Relaxed structures from a DFT study of Mg on Ga's site at the Sb core of the 30° Shockley partial in GaSb (F-43m)

They can include metastable forms and reference structures, such as a clean host or a free molecule. Learned potentials proposed many of the starting structures, and made any amorphous part.

The defect in the dipole's cell (Ga287MgSb288, charge +1), relaxed in r2SCAN:
576
Lattice="23.1983 -21.2788 1.0439 21.9976 21.2788 -0.9209 0 0 17.3492" pbc="T T T"
Sb 13.516 10.177 -0.4
Ga 16.04 11.048 -0.261
Ga 31.077 11.064 -0.309
Sb 18.594 6.623 -0.214
Sb 26.128 6.621 -0.172
Ga 21.103 7.498 -0.175
Ga 28.625 7.501 -0.224
Sb 21.08 10.159 -0.188
Sb 28.592 10.152 -0.229
Ga 23.586 11.038 -0.18
Sb 16.071 13.715 -0.227
Ga 18.592 14.591 -0.154
Ga 26.089 14.582 -0.166
Ga 26.201 3.968 -0.111
Sb 23.589 13.698 -0.139
Sb 26.117 17.239 -0.08
Sb 18.662 17.252 -0.057
Ga 23.831 0.427 0.045
Ga 21.182 18.152 -0.031
Ga 16.424 0.406 0.078
Sb 14.01 -0.558 0.168
Ga 14.065 -3.174 0.347
Ga 29.074 -3.095 0.261
Sb 34.233 -3.879 0.43
Ga 11.611 -6.823 0.514
Ga 34.216 -6.565 0.528
Sb 11.634 -4.216 0.53
Sb 9.079 -7.585 0.644
Ga 6.605 -3.133 0.777
Ga 36.778 -3.041 0.926
Sb 6.601 -0.458 0.978
Ga 4.181 0.485 1.074
Sb 44.599 -0.459 1.188
Ga 42.123 0.443 1.256
Sb 4.565 3.124 1.306
Sb 36.942 -0.397 1.417
Ga 7.128 3.986 1.362
Sb 7.182 6.65 1.475
Ga 37.323 4.053 1.628
Sb 37.362 6.691 1.668
Ga 9.716 7.51 1.679
Ga 12.258 11.095 1.741
Sb 12.348 3.012 1.781
Sb 34.839 3.215 1.831
Sb 14.802 6.618 1.842
Ga 32.366 7.562 1.804
Sb 32.345 10.199 1.831
Ga 14.85 3.951 1.916
Sb 29.89 6.633 1.935
Ga 17.318 7.502 1.939
Sb 17.306 10.166 1.921
Ga 27.338 11.031 1.948
Sb 19.932 3.084 2.047
Ga 29.952 3.977 2.005
Sb 22.369 6.619 2.003
Ga 24.87 7.498 1.998
Sb 24.839 10.153 1.986
Ga 19.82 11.043 1.977
Sb 19.838 13.706 2.02
Sb 27.33 13.683 1.983
Ga 22.347 14.59 2.039
Sb 10.345 -0.694 2.079
Sb 32.529 -0.438 2.128
Sb 27.466 3.088 2.06
Ga 22.434 3.963 2.065
Sb 22.4 17.25 2.135
Ga 24.905 18.149 2.113
Sb 25.139 -0.454 2.203
Ga 20.108 0.434 2.242
Ga 27.63 0.434 2.162
Ga 22.77 -17.267 2.349
Sb 17.629 -0.456 2.287
Ga 12.743 0.396 2.25
Sb 20.268 -18.17 2.389
Sb 22.842 -14.611 2.435
Ga 25.353 -13.725 2.44
Ga 22.839 -6.642 2.44
Sb 22.778 -3.987 2.366
Ga 17.761 -3.11 2.401
Ga 25.28 -3.107 2.37
Ga 17.857 -13.712 2.501
Sb 17.863 -11.063 2.527
Sb 25.378 -11.066 2.474
Ga 20.361 -10.179 2.478
Ga 27.894 -10.186 2.516
Sb 20.338 -7.525 2.459
Sb 27.886 -7.526 2.49
Sb 15.292 -4.047 2.508
Sb 30.36 -3.977 2.472
Ga 32.869 -3.055 2.526
Ga 15.33 -6.689 2.554
Ga 30.4 -6.637 2.569
Ga 10.341 -3.283 2.643
Sb 32.941 -11.09 2.678
Ga 12.855 -10.227 2.67
Sb 12.841 -7.588 2.702
Sb 35.48 -7.503 2.732
Ga 34.816 0.703 2.669
Ga 7.824 -6.72 2.83
Sb 7.838 -4.08 2.892
Ga 38.011 -6.659 2.974
Ga 8.09 0.443 3.022
Sb 38.069 -3.996 3.07
Ga 40.615 -3.131 3.163
Sb 3.028 -0.461 3.241
Ga 0.562 0.456 3.302
Sb 40.893 -0.476 3.41
Ga 38.424 0.39 3.519
Sb 8.426 3.065 3.523
Sb 38.544 3.081 3.743
Ga 11.004 3.869 3.88
Sb 10.992 6.566 3.871
Ga 36.119 7.555 3.857
Sb 13.515 10.172 3.937
Ga 33.634 4.168 3.991
Sb 33.596 6.774 3.985
Ga 13.511 7.49 3.985
Ga 31.097 11.052 4.025
Sb 16.142 3.078 4.136
Sb 18.591 6.621 4.125
Ga 28.636 7.514 4.11
Sb 21.083 10.16 4.148
Sb 28.6 10.166 4.106
Ga 16.036 11.051 4.077
Sb 16.059 13.721 4.115
Sb 23.712 3.085 4.244
Sb 31.215 3.09 4.157
Ga 18.656 3.961 4.198
Ga 26.205 3.967 4.223
Sb 26.141 6.624 4.163
Ga 21.102 7.5 4.163
Ga 23.589 11.043 4.157
Sb 23.602 13.704 4.196
Ga 18.581 14.59 4.191
Ga 26.107 14.591 4.168
Ga 31.286 0.408 4.307
Sb 18.64 17.251 4.296
Sb 26.158 17.252 4.25
Ga 21.157 18.148 4.315
Sb 21.41 -0.454 4.391
Sb 28.815 -0.453 4.385
Ga 16.296 0.431 4.417
Ga 23.892 0.433 4.368
Sb 24 -18.16 4.516
Ga 26.522 -17.259 4.525
Ga 21.521 -3.108 4.529
Sb 13.793 -0.487 4.537
Ga 19.026 -17.276 4.574
Sb 26.6 -14.602 4.616
Ga 21.592 -13.726 4.611
Sb 21.61 -11.068 4.644
Ga 24.116 -10.184 4.638
Sb 24.099 -7.526 4.618
Ga 19.087 -6.651 4.632
Ga 26.609 -6.649 4.643
Sb 19.031 -3.997 4.564
Sb 26.552 -3.993 4.562
Ga 29.059 -3.098 4.603
Sb 19.093 -14.619 4.653
Ga 29.126 -13.724 4.676
Sb 29.162 -11.058 4.699
Ga 16.618 -10.198 4.713
Sb 16.598 -7.553 4.704
Ga 14.016 -3.135 4.651
Sb 14.127 -11.092 4.806
Ga 31.686 -10.173 4.819
Sb 31.702 -7.496 4.763
Sb 34.252 -3.881 4.763
Ga 11.557 -6.663 4.86
Ga 34.224 -6.567 4.862
Sb 11.53 -3.998 4.883
Sb 9.076 -7.579 4.982
Ga 6.67 -3.146 5.107
Ga 36.82 -3.085 5.243
Sb 6.9 -0.478 5.234
Ga 34.903 0.697 5.182
Ga 4.407 0.454 5.351
Sb 44.504 -0.462 5.568
Ga 42.027 0.446 5.649
Sb 4.596 3.113 5.631
Sb 37.186 -0.468 5.702
Ga 7.143 3.98 5.688
Sb 7.193 6.646 5.799
Ga 37.349 4.057 5.925
Sb 37.372 6.693 6.004
Ga 9.729 7.495 6.003
Sb 34.879 3.194 6.082
Ga 12.257 11.095 6.077
Sb 12.316 3.021 6.158
Sb 14.794 6.611 6.187
Ga 32.36 7.573 6.188
Sb 32.345 10.209 6.19
Ga 14.844 3.94 6.271
Ga 29.944 3.984 6.304
Sb 22.374 6.622 6.337
Sb 29.884 6.639 6.275
Ga 17.314 7.497 6.278
Ga 24.876 7.499 6.33
Sb 17.305 10.162 6.255
Sb 24.841 10.155 6.321
Ga 19.822 11.039 6.313
Ga 27.34 11.031 6.287
Sb 27.329 13.682 6.327
Sb 32.751 -0.381 6.411
Sb 19.947 3.088 6.386
Sb 27.46 3.089 6.401
Ga 22.446 3.966 6.403
Sb 19.844 13.701 6.352
Ga 22.354 14.59 6.371
Ga 24.921 18.155 6.435
Sb 17.655 -0.459 6.547
Ga 20.133 0.437 6.528
Ga 27.587 0.435 6.546
Sb 22.414 17.251 6.46
Sb 25.112 -0.457 6.57
Sb 20.25 -18.168 6.734
Ga 22.757 -17.264 6.693
Sb 22.78 -3.991 6.712
Ga 17.765 -3.113 6.719
Ga 25.28 -3.11 6.712
Ga 12.572 0.415 6.737
Sb 22.834 -14.608 6.777
Ga 17.866 -13.715 6.836
Ga 25.344 -13.715 6.782
Sb 25.377 -11.057 6.812
Ga 20.364 -10.181 6.82
Sb 20.34 -7.527 6.804
Sb 27.894 -7.513 6.826
Ga 22.84 -6.646 6.783
Sb 15.285 -4.021 6.805
Sb 30.382 -3.952 6.803
Ga 32.898 -3.016 6.848
Sb 17.869 -11.069 6.872
Ga 27.894 -10.175 6.855
Ga 15.331 -6.674 6.867
Ga 30.411 -6.616 6.901
Sb 32.945 -11.1 7.008
Ga 12.858 -10.229 6.975
Sb 12.847 -7.59 6.972
Sb 35.474 -7.503 7.072
Ga 7.824 -6.725 7.174
Ga 10.314 -3.262 7.155
Ga 38.003 -6.656 7.325
Sb 7.821 -4.085 7.266
Sb 38.048 -3.991 7.438
Ga 40.588 -3.12 7.515
Sb 3.107 -0.452 7.495
Ga 7.943 0.478 7.512
Ga 0.632 0.456 7.575
Sb 10.298 -0.667 7.751
Sb 40.766 -0.456 7.809
Sb 8.397 3.093 7.882
Ga 38.279 0.479 7.956
Sb 38.515 3.138 8.095
Sb 10.983 6.583 8.215
Ga 36.117 7.563 8.192
Ga 10.988 3.893 8.254
Ga 33.649 4.008 8.304
Sb 33.632 6.664 8.311
Ga 13.508 7.497 8.327
Sb 13.517 10.177 8.272
Sb 28.596 10.157 8.445
Ga 16.041 11.047 8.413
Ga 31.08 11.068 8.365
Sb 16.071 13.714 8.447
Sb 16.168 3.082 8.477
Sb 31.181 3.12 8.484
Ga 18.67 3.975 8.534
Sb 18.602 6.632 8.463
Sb 26.131 6.624 8.503
Ga 21.112 7.506 8.499
Ga 28.627 7.504 8.451
Sb 21.085 10.165 8.486
Ga 23.591 11.044 8.494
Sb 23.595 13.703 8.535
Ga 18.592 14.591 8.521
Ga 26.096 14.589 8.508
Ga 31.414 0.477 8.555
Sb 23.711 3.084 8.587
Ga 26.204 3.97 8.563
Sb 26.126 17.246 8.592
Sb 18.662 17.251 8.617
Ga 21.182 18.151 8.643
Sb 21.36 -0.452 8.732
Sb 28.92 -0.444 8.687
Ga 16.471 0.443 8.717
Ga 23.844 0.43 8.716
Sb 24.013 -18.16 8.842
Ga 26.534 -17.262 8.848
Sb 14.027 -0.485 8.78
Ga 19.021 -17.272 8.922
Sb 26.606 -14.604 8.942
Sb 19.015 -3.993 8.9
Sb 26.564 -3.984 8.899
Ga 21.507 -3.107 8.864
Ga 29.075 -3.094 8.936
Sb 19.089 -14.616 8.997
Ga 21.589 -13.725 8.954
Ga 29.132 -13.731 9.004
Sb 21.614 -11.067 8.985
Sb 29.163 -11.063 9.032
Ga 16.605 -10.196 9.045
Ga 24.12 -10.181 8.98
Sb 16.58 -7.546 9.033
Sb 24.107 -7.523 8.958
Ga 19.073 -6.648 8.969
Ga 26.618 -6.642 8.98
Ga 14.048 -3.148 8.981
Sb 14.104 -11.067 9.147
Ga 31.683 -10.168 9.143
Sb 31.695 -7.493 9.096
Sb 34.232 -3.877 9.103
Ga 11.618 -6.822 9.188
Ga 34.215 -6.563 9.201
Sb 11.633 -4.209 9.202
Sb 9.085 -7.579 9.319
Ga 6.617 -3.128 9.454
Ga 36.776 -3.041 9.6
Sb 6.665 -0.45 9.629
Ga 4.226 0.482 9.731
Sb 44.598 -0.46 9.865
Ga 42.122 0.443 9.932
Sb 4.571 3.125 9.978
Ga 7.128 3.993 10.046
Sb 36.939 -0.397 10.093
Sb 7.183 6.657 10.144
Ga 37.323 4.053 10.305
Sb 37.363 6.691 10.345
Ga 9.712 7.534 10.332
Ga 12.259 11.101 10.412
Sb 12.359 3.042 10.481
Sb 34.838 3.215 10.507
Sb 14.81 6.633 10.52
Ga 32.367 7.565 10.478
Sb 32.347 10.204 10.506
Ga 14.865 3.969 10.607
Sb 29.891 6.635 10.61
Ga 17.326 7.511 10.617
Sb 17.311 10.174 10.596
Ga 27.343 11.038 10.622
Sb 10.395 -0.664 10.68
Sb 19.942 3.09 10.73
Sb 27.467 3.089 10.736
Ga 22.442 3.968 10.742
Ga 29.953 3.979 10.68
Sb 22.374 6.624 10.678
Ga 24.875 7.503 10.672
Sb 24.844 10.159 10.66
Ga 19.825 11.049 10.652
Sb 19.842 13.71 10.694
Sb 27.337 13.691 10.658
Ga 22.351 14.594 10.713
Sb 32.528 -0.437 10.805
Ga 27.63 0.435 10.84
Sb 22.406 17.253 10.808
Ga 24.912 18.152 10.786
Sb 17.644 -0.453 10.935
Sb 25.138 -0.453 10.882
Ga 12.787 0.428 10.903
Ga 20.119 0.438 10.897
Ga 22.77 -17.267 11.025
Sb 22.778 -3.986 11.044
Ga 25.281 -3.106 11.046
Sb 20.268 -18.17 11.065
Sb 22.843 -14.611 11.111
Ga 25.353 -13.724 11.117
Sb 25.379 -11.065 11.15
Sb 20.339 -7.524 11.136
Ga 22.84 -6.642 11.116
Sb 30.36 -3.977 11.148
Ga 17.761 -3.108 11.066
Ga 17.857 -13.712 11.178
Sb 17.864 -11.063 11.205
Ga 20.361 -10.178 11.154
Ga 27.894 -10.186 11.192
Sb 27.886 -7.525 11.166
Ga 15.326 -6.674 11.209
Ga 30.4 -6.637 11.244
Sb 15.285 -4.027 11.152
Ga 32.869 -3.055 11.202
Sb 32.939 -11.073 11.337
Ga 12.855 -10.213 11.348
Ga 10.353 -3.249 11.315
Ga 34.815 0.704 11.345
Sb 12.838 -7.57 11.385
Sb 35.481 -7.498 11.404
Ga 7.833 -6.709 11.506
Ga 38.012 -6.656 11.647
Sb 7.853 -4.066 11.568
Sb 38.069 -3.994 11.744
Ga 8.138 0.463 11.685
Ga 40.615 -3.131 11.837
Sb 3.055 -0.458 11.901
Ga 0.582 0.455 11.967
Sb 40.891 -0.476 12.084
Ga 38.423 0.39 12.194
Sb 8.444 3.089 12.196
Sb 38.545 3.081 12.418
Ga 11.004 3.965 12.549
Sb 10.985 6.632 12.519
Ga 36.118 7.559 12.531
Sb 13.52 10.189 12.609
Ga 33.633 4.169 12.666
Sb 33.596 6.776 12.66
Ga 13.518 7.511 12.66
Ga 31.1 11.061 12.699
Sb 16.146 3.083 12.82
Sb 31.215 3.09 12.833
Sb 18.597 6.629 12.802
Sb 26.142 6.625 12.838
Ga 21.106 7.505 12.838
Ga 28.637 7.518 12.784
Sb 21.086 10.165 12.823
Sb 28.602 10.17 12.781
Ga 23.592 11.047 12.831
Ga 16.041 11.062 12.751
Sb 16.063 13.73 12.789
Ga 26.109 14.595 12.843
Sb 23.712 3.086 12.923
Ga 18.653 3.969 12.876
Ga 26.205 3.968 12.899
Sb 23.605 13.708 12.87
Ga 18.585 14.595 12.865
Sb 26.163 17.256 12.924
Ga 23.88 0.433 13.043
Ga 31.285 0.408 12.984
Sb 18.644 17.255 12.969
Ga 21.162 18.151 12.988
Sb 13.85 -0.469 13.146
Sb 28.814 -0.454 13.062
Sb 21.394 -0.45 13.067
Ga 16.317 0.426 13.057
Sb 24.004 -18.16 13.189
Ga 19.026 -17.275 13.25
Ga 26.527 -17.26 13.199
Sb 19.022 -3.991 13.238
Sb 26.551 -3.993 13.238
Ga 21.513 -3.104 13.201
Sb 19.094 -14.617 13.329
Sb 26.604 -14.603 13.289
Ga 21.592 -13.725 13.287
Sb 21.61 -11.067 13.32
Ga 24.116 -10.183 13.314
Sb 24.098 -7.525 13.295
Ga 19.082 -6.645 13.305
Ga 26.609 -6.649 13.319
Ga 14.031 -3.099 13.296
Ga 29.058 -3.099 13.28
Ga 29.13 -13.725 13.352
Sb 29.164 -11.059 13.374
Ga 16.614 -10.185 13.383
Sb 16.59 -7.537 13.37
Sb 31.703 -7.497 13.437
Sb 34.252 -3.881 13.438
Sb 14.126 -11.086 13.48
Ga 31.688 -10.173 13.491
Ga 11.553 -6.616 13.539
Ga 34.225 -6.566 13.536
Sb 11.53 -3.942 13.576
Sb 9.081 -7.569 13.658
Ga 6.676 -3.14 13.783
Ga 36.82 -3.084 13.917
Sb 6.926 -0.474 13.902
Ga 34.902 0.698 13.857
Ga 4.428 0.453 14.018
Sb 44.514 -0.459 14.233
Ga 42.035 0.446 14.319
Sb 4.601 3.112 14.304
Sb 37.185 -0.468 14.377
Ga 7.147 3.974 14.37
Sb 7.199 6.642 14.473
Ga 37.349 4.058 14.599
Sb 37.372 6.695 14.677
Ga 9.729 7.505 14.681
Sb 12.277 3.116 14.751
Sb 34.88 3.196 14.757
Ga 12.258 11.098 14.754
Ga 14.802 3.97 14.928
Sb 14.806 6.634 14.859
Sb 29.884 6.639 14.949
Ga 32.359 7.575 14.862
Sb 17.311 10.175 14.93
Sb 32.344 10.211 14.864
Ga 29.943 3.984 14.979
Sb 22.371 6.62 15.013
Ga 17.32 7.514 14.954
Ga 24.872 7.496 15.005
Sb 24.837 10.151 14.996
Ga 19.826 11.047 14.988
Ga 27.336 11.025 14.961
Sb 19.847 13.707 15.027
Sb 27.321 13.675 15.002
Ga 22.356 14.594 15.045
Sb 32.751 -0.381 15.086
Sb 19.938 3.085 15.063
Sb 27.459 3.088 15.076
Ga 22.438 3.963 15.079
Sb 22.416 17.254 15.134
Ga 24.923 18.157 15.11
Sb 17.628 -0.454 15.232
Sb 25.102 -0.457 15.246
Ga 20.108 0.432 15.208
Ga 27.581 0.434 15.221
Sb 20.253 -18.168 15.408
Ga 22.76 -17.265 15.366
Sb 22.772 -3.987 15.386
Ga 17.751 -3.107 15.394
Ga 25.274 -3.109 15.387
Mg 12.522 0.442 15.399
Sb 22.837 -14.609 15.451
Ga 17.864 -13.708 15.509
Ga 25.348 -13.717 15.456
Sb 17.865 -11.059 15.544
Sb 25.38 -11.058 15.486
Ga 20.362 -10.176 15.494
Ga 27.897 -10.177 15.531
Sb 20.334 -7.522 15.478
Sb 27.896 -7.514 15.501
Ga 15.326 -6.657 15.538
Ga 22.835 -6.643 15.457
Sb 15.269 -4.007 15.475
Sb 30.383 -3.955 15.479
Ga 32.899 -3.018 15.523
Ga 12.854 -10.218 15.646
Sb 12.841 -7.577 15.643
Ga 30.414 -6.621 15.578
Sb 32.945 -11.094 15.685
Sb 35.475 -7.501 15.748
Ga 7.814 -6.734 15.849
Sb 7.81 -4.1 15.942
Ga 10.281 -3.225 15.869
Ga 38.004 -6.654 16
Sb 38.049 -3.989 16.112
Ga 40.59 -3.119 16.188
Sb 3.111 -0.451 16.163
Ga 7.9 0.442 16.229
Ga 0.635 0.455 16.244
Sb 40.77 -0.455 16.479
Sb 10.229 -0.665 16.554
Ga 38.282 0.479 16.629
Sb 8.389 3.068 16.557
Sb 38.516 3.138 16.769
Ga 10.981 3.906 16.88
Sb 10.975 6.591 16.9
Ga 36.116 7.564 16.864
Ga 33.649 4.008 16.978
Sb 33.631 6.664 16.985
Ga 13.504 7.496 16.998
Sb 16.135 3.057 17.133
Ga 31.413 0.476 17.229
Sb 31.181 3.119 17.158
Ga 18.637 3.96 17.203
Sb 23.706 3.082 17.261
Sb 21.342 -0.452 17.414
Sb 28.92 -0.445 17.359
Sb 24.015 -18.161 17.516
Ga 26.536 -17.264 17.521
Ga 21.499 -3.105 17.54
Ga 19.022 -17.271 17.594
Sb 26.61 -14.606 17.617
Ga 21.59 -13.724 17.627
Sb 24.106 -7.522 17.63
Ga 19.067 -6.644 17.645
Sb 19.005 -3.989 17.574
Sb 26.562 -3.984 17.572
Sb 19.089 -14.613 17.669
Ga 29.137 -13.735 17.679
Sb 21.613 -11.066 17.657
Sb 29.165 -11.066 17.708
Ga 16.601 -10.187 17.719
Ga 24.119 -10.181 17.652
Sb 16.572 -7.536 17.708
Ga 26.617 -6.643 17.654
Sb 14.102 -11.066 17.815
Ga 31.687 -10.177 17.827
Sb 31.697 -7.499 17.776
